HSE06 hybrid DFT run on ordered Si0.5Ge0.375Sn0.125 (Cmm2) (remark: doubtful) finished: k at 589 nm = 0.295
DD-r2SCANH run on dimorphite (As4S3), biaxial ε_∥ = +1%, (001) plane finished: theoretical direct gap E_g,dir = 3.605 eV